Calculated properties

Compound  System  Functional  Remark  Smallest eigenvalue of the static dielectric tensor  Intermediate principal static dielectric constant  Largest principal static dielectric constant
rutile TiO2 with 2 Ti replaced by La and 1 oxygen vacancy in a supercell of 8 formula units  lowest arrangement found, (110) film at +2% biaxial strain, space group P1, the ideal rutile cell's axes a ≤ b, single domain at 0 K and fixed strain  DFT (LDA)  the same calculation in r2SCAN+rVV10 missed its lab check; the rutile cell is partly reconstructed; for one orientation of the dopants; undoped rutile TiO2 comes out much too soft  13.4  24.4  40.9
rutile TiO2 with 1 Al for Ti and 1 V for Ti in 8 formula units  lowest arrangement found, stress-free, space group P1, the ideal rutile cell's axes a ≤ b, single domain at 0 K and fixed strain  DFT (LDA)  the same calculation in r2SCAN+rVV10 missed its lab check; the cell is polar, so this may be a frozen ferroelectric's response; undoped rutile TiO2 comes out much too soft  55.6  62.8  74.5
perovskite-structured LaAlO3  (111) film at -2% biaxial strain, space group C2/m, pseudocubic axes a ≤ b ≤ c, single domain at 0 K and fixed strain  r2SCAN+rVV10 with PBEsol's Born charges and ε∞  not checked against measurements; its symmetry isn't settled  21.8  22.7  25.3
perovskite SrTiO3:Zr (5 Zr_Ti per 8 f.u.)  one quasi-random cell, stress-free, space group P1, pseudocubic axes a ≤ b ≤ c, single domain at 0 K and fixed strain  r2SCAN+rVV10 with PBEsol's Born charges and ε∞  this method missed its lab check; the cell is polar, so this may be a frozen ferroelectric's response; omits the quantum motion that keeps real SrTiO3 non-polar  41.7  47.1  77.7
perovskite-type SrTiO3/CaHfO3 superlattice with (111) interfaces  1 and 1 cation planes in turn, stress-free, space group Pc, pseudocubic axes a ≤ b ≤ c, single domain at 0 K and fixed strain  DFT (LDA)  the same calculation in r2SCAN+rVV10 missed its lab check; the cell is polar, so this may be a frozen ferroelectric's response; omits the quantum motion that keeps real SrTiO3 non-polar  41.5  45.4  48.6
rock-salt MgO with 1 Be for Mg in 16 formula units  (001) film at +1% biaxial strain, space group Cm, pseudocubic axes a ≤ b, single domain at 0 K and fixed strain  r2SCAN+rVV10 with PBEsol's Born charges and ε∞  this method missed its lab check; r2SCAN+rVV10 misses the rise in permittivity seen in real (Be,Mg)O films  9.07  10.5  10.8
TiO2 in the rutile structure with Ga on 1 of the Ti sites and H on 1 of the interstitial sites in 8 formula units  lowest arrangement found, stress-free, space group P1, the ideal rutile cell's axes a ≤ b, single domain at 0 K and fixed strain  DFT-PBEsol  the same calculation in r2SCAN+rVV10 missed its lab check; a very soft mode makes the permittivity uncertain along one axis; the cell is polar, so this may be a frozen ferroelectric's response; undoped rutile TiO2 comes out much too soft  86.8  212  550
perovskite-type CaTiO3 in which lanthanum replaces 3 of the calcium atoms and aluminum replaces 3 of the titanium atoms in 8 formula units  one quasi-random cell, stress-free, space group P1, pseudocubic axes a ≤ b ≤ c, single domain at 0 K and fixed strain  DFT (LDA)  the same calculation in r2SCAN+rVV10 missed its lab check; the perovskite cell's tilts and polarity may come from its cation order; the cell is polar, so this may be a frozen ferroelectric's response; r2SCAN+rVV10 overestimates undoped CaTiO3's permittivity  39.7  58.7  75.3
perovskite-type SrTiO3 in which magnesium replaces 1 of the titanium atoms and lanthanum replaces 2 of the strontium atoms in 8 formula units  lowest arrangement found, stress-free, space group P1, pseudocubic axes a ≤ b ≤ c, single domain at 0 K and fixed strain  DFT (LDA)  the same calculation in r2SCAN+rVV10 missed its lab check; functionals disagree on how polar it is; the cell is polar, so this may be a frozen ferroelectric's response; omits the quantum motion that keeps real SrTiO3 non-polar  122  187  224
rutile TiO2 with 2 Ti replaced by Ga and 1 oxygen vacancy in a supercell of 8 formula units  lowest arrangement found, (110) film clamped to the lattice of IrO2, space group P1, the ideal rutile cell's axes a ≤ b, single domain at 0 K and fixed strain  r2SCAN+rVV10 with PBEsol's Born charges and ε∞  this method missed its lab check; for one orientation of the dopants; the cell is polar, so this may be a frozen ferroelectric's response; undoped rutile TiO2 comes out much too soft  45.5  77.3  117
Zr-substituted rutile TiO2 (1 Zr_Ti per 8-f.u. cell)  (110) film clamped to the lattice of IrO2, space group P1, the ideal rutile cell's axes a ≤ b, single domain at 0 K and fixed strain  DFT (LDA)  the same calculation in r2SCAN+rVV10 missed its lab check; for one orientation of the dopants; the cell is polar, so this may be a frozen ferroelectric's response; undoped rutile TiO2 comes out much too soft  144  186  371
perovskite SrTiO3  (110) film at 0% biaxial strain, space group Cm, pseudocubic axes a ≤ b, single domain at 0 K and fixed strain  DFT (LDA)  the same calculation in r2SCAN+rVV10 missed its lab check; a very soft mode makes the permittivity uncertain normal to the film; functionals disagree over twofold along one direction; functionals disagree on how polar it is; the cell is polar, so this may be a frozen ferroelectric's response; its symmetry isn't settled; omits the quantum motion that keeps real SrTiO3 non-polar  476  590  11740
TiO2 in the rutile structure with Bi on 1 of the Ti sites and H on 1 of the interstitial sites in 8 formula units  lowest arrangement found, stress-free, space group P1, the ideal rutile cell's axes a ≤ b, single domain at 0 K and fixed strain  DFT (LDA)  the same calculation in r2SCAN+rVV10 missed its lab check; the cell is polar, so this may be a frozen ferroelectric's response; undoped rutile TiO2 comes out much too soft  31.7  70.1  79.9
perovskite SrTiO3:Hf (1 Hf_Ti per 4 f.u.)  (110) film at +2% biaxial strain, space group P1, pseudocubic axes a ≤ b, single domain at 0 K and fixed strain  r2SCAN+rVV10 with PBEsol's Born charges and ε∞  this method missed its lab check; a very soft mode makes the permittivity uncertain normal to the film; for one orientation of the dopants; the cell is polar, so this may be a frozen ferroelectric's response; omits the quantum motion that keeps real SrTiO3 non-polar  44.0  68.0  82.3
Sn-substituted rutile TiO2 (1 Sn_Ti per 8-f.u. cell)  stress-free, space group C2/m, the ideal rutile cell's axes a ≤ b, single domain at 0 K and fixed strain  DFT-PBEsol  the same calculation in r2SCAN+rVV10 missed its lab check; undoped rutile TiO2 comes out much too soft  171  269  402
(Bi, F) co-doped rutile TiO2 with 1 Bi replacing Ti and 1 F replacing O in 8 formula units  lowest arrangement found, stress-free, space group Cm, the ideal rutile cell's axes a ≤ b, single domain at 0 K and fixed strain  DFT-PBEsol  the same calculation in r2SCAN+rVV10 missed its lab check; undoped rutile TiO2 comes out much too soft  23.8  60.0  60.3
TiO2/ZrO2 superlattice (rutile phase, (110) stacking)  1 and 3 cation planes in turn, stress-free, space group Pm, the ideal rutile cell's axes a ≤ b, single domain at 0 K and fixed strain  r2SCAN+rVV10 with PBEsol's Born charges and ε∞  this method missed its lab check; the cell is polar, so this may be a frozen ferroelectric's response; undoped rutile TiO2 comes out much too soft  32.1  35.3  39.4
perovskite CaTiO3 with 3 Zr for Ti in 8 formula units  one quasi-random cell, stress-free, space group P1, pseudocubic axes a ≤ b ≤ c, single domain at 0 K and fixed strain  DFT (LDA)  the same calculation in r2SCAN+rVV10 missed its lab check; the cell is polar, so this may be a frozen ferroelectric's response; r2SCAN+rVV10 overestimates undoped CaTiO3's permittivity  47.2  79.8  102
perovskite SrTiO3 with 1 Mg for Ti and 1 W for Ti in 4 formula units  lowest arrangement found, stress-free, space group P-1, pseudocubic axes a ≤ b ≤ c, single domain at 0 K and fixed strain  DFT-PBEsol  the same calculation in r2SCAN+rVV10 missed its lab check; functionals disagree over twofold along one direction; omits the quantum motion that keeps real SrTiO3 non-polar  136  268  290
Ruddlesden-Popper phase Sr3Ti2O7 with 4 Ba substituted for Sr in a cell of 2 formula units  lowest arrangement found, stress-free, space group Fmm2, the ideal Ruddlesden-Popper cell's axes a ≤ b, single domain at 0 K and fixed strain  r2SCAN+rVV10 with PBEsol's Born charges and ε∞  this method missed its lab check; functionals disagree over twofold along one direction; functionals disagree on whether it's polar; the cell is polar, so this may be a frozen ferroelectric's response  27.4  117  210
rutile TiO2 with 1 Be for Ti and 2 interstitial H in 16 formula units  lowest arrangement found, stress-free, space group P1, the ideal rutile cell's axes a ≤ b, single domain at 0 K and fixed strain  DFT (LDA)  the same calculation in r2SCAN+rVV10 missed its lab check; the rutile cell is partly reconstructed; the rutile cell can't hold a distortion that may lower it; the cell is polar, so this may be a frozen ferroelectric's response; undoped rutile TiO2 comes out much too soft  79.5  93.0  168
rutile TiO2 with 1 Ti replaced by Pb and 1 oxygen vacancy in a supercell of 12 formula units  lowest arrangement found, stress-free, space group Pm, the ideal rutile cell's axes a ≤ b, single domain at 0 K and fixed strain  r2SCAN+rVV10 with PBEsol's Born charges and ε∞  this method missed its lab check; the rutile cell is partly reconstructed; the rutile cell can't hold a distortion that may lower it; the cell is polar, so this may be a frozen ferroelectric's response; undoped rutile TiO2 comes out much too soft  73.9  78.8  171
Hf-substituted rutile TiO2 (1 Hf_Ti per 8-f.u. cell)  (110) film clamped to the lattice of IrO2, space group Imm2, the ideal rutile cell's axes a ≤ b, single domain at 0 K and fixed strain  r2SCAN+rVV10 with PBEsol's Born charges and ε∞  this method missed its lab check; functionals give different space groups; for one orientation of the dopants; the cell is polar, so this may be a frozen ferroelectric's response; undoped rutile TiO2 comes out much too soft  123  267  465
rutile TiO2 with 1 Ge for Ti in 8 formula units  (110) film at 0% biaxial strain, space group C2/m, the ideal rutile cell's axes a ≤ b, single domain at 0 K and fixed strain  r2SCAN+rVV10 with PBEsol's Born charges and ε∞  this method missed its lab check; for one orientation of the dopants; undoped rutile TiO2 comes out much too soft  116  137  153
perovskite CaSnO3  stress-free, space group Pnma, pseudocubic axes a ≤ b ≤ c, single domain at 0 K and fixed strain  r2SCAN+rVV10 with PBEsol's Born charges and ε∞  -  13.9  14.2  20.5
TiO2 in the rutile structure with Y on 2 of the Ti sites and H on 2 of the interstitial sites in 8 formula units  lowest arrangement found, stress-free, space group Ima2, the ideal rutile cell's axes a ≤ b, single domain at 0 K and fixed strain  DFT-PBEsol  the same calculation in r2SCAN+rVV10 missed its lab check; undoped rutile TiO2 comes out much too soft  23.8  60.2  62.6
rutile TiO2 with 2 Ti replaced by Al and 1 oxygen vacancy in a supercell of 16 formula units  lowest arrangement found, (101) film at 0% biaxial strain, space group Fmm2, the ideal rutile cell's axes, single domain at 0 K and fixed strain  r2SCAN+rVV10 with PBEsol's Born charges and ε∞  this method missed its lab check; a very soft mode makes the permittivity uncertain normal to the film; functionals give different space groups; for one orientation of the dopants; the cell is polar, so this may be a frozen ferroelectric's response; undoped rutile TiO2 comes out much too soft  63.2  128  930
(In, Li) co-doped anatase TiO2 (2 In_Ti + 2 Li_i in 8 f.u.)  lowest arrangement found, stress-free, space group P1, the ideal anatase cell's axes a ≤ b, single domain at 0 K and fixed strain  DFT-PBEsol  the same calculation in r2SCAN+rVV10 missed its lab check  17.3  27.1  39.2
rutile TiO2 with 2 Ti replaced by Sc and 1 oxygen vacancy in a supercell of 8 formula units  lowest arrangement found, stress-free, space group Imm2, the ideal rutile cell's axes a ≤ b, single domain at 0 K and fixed strain  DFT-PBEsol  the same calculation in r2SCAN+rVV10 missed its lab check; undoped rutile TiO2 comes out much too soft  19.2  41.3  59.4
Hf-substituted rutile TiO2 (1 Hf_Ti per 8-f.u. cell)  (001) film at +2% biaxial strain, space group C2, the ideal rutile cell's axes a ≤ b, single domain at 0 K and fixed strain  DFT (LDA)  the same calculation in r2SCAN+rVV10 missed its lab check; functionals disagree on how polar it is; the cell is polar, so this may be a frozen ferroelectric's response; undoped rutile TiO2 comes out much too soft  191  265  385
a (001) superlattice of rutile TiO2 and HfO2  1 and 1 cation planes in turn, stress-free, space group Cmm2, the ideal rutile cell's axes a ≤ b, single domain at 0 K and fixed strain  DFT-PBEsol  the same calculation in r2SCAN+rVV10 missed its lab check; the cell is polar, so this may be a frozen ferroelectric's response; its symmetry isn't settled; undoped rutile TiO2 comes out much too soft  28.7  36.6  39.2
perovskite-structured LaLuO3  (001) film at +1% biaxial strain, space group P21/m, pseudocubic axes a ≤ b, single domain at 0 K and fixed strain  DFT-PBEsol  not checked against measurements  26.5  32.1  38.2